## Sr4ZnCdPb4O2S12 [P-4, no. 81]
r2SCAN meta-GGA results
bulk modulus B: 41 GPa

## SbTe [Fm-3m, no. 225]
HSE06 hybrid DFT results
heat of formation: 0.07 eV atom⁻¹

## ZnTiN2 [I-42d]
r2SCAN meta-GGA results
electron effective mass: 0.73 mₑ

## SrAgAl3Ga3 [P4mm], -1% biaxial strain in the (100) plane
DFT (PBEsol) results
volume per atom: 19.8 Å^3/atom

## V2CrIr9 [P4/mmm, no. 123]
DFT (PBEsol) results
transverse acoustic velocity v_T in polycrystalline form: 3.521 km/s
Debye temperature from elastic constants: 486.2 K

## BaSrTl2I6 [R3, no. 146], +4.5% [0001] uniaxial strain
PBE0 results
strong-absorption onset (α = 10 μm⁻¹): 5.140 eV
spectral reflectance at 589 nm: 9.971 %
589 nm refractive index: 1.923
k (589 nm): 0.000
193 nm refractive index: 2.274
k (193 nm): 1.458

## Co2FeAl4 [I4mm, no. 107]
DFT (PBEsol) results
bulk modulus B: 126 GPa

## MoSn3S2Se6 [P3m1, no. 156]
rev-vdW-DF2 results
heat of formation: -0.34 eV atom⁻¹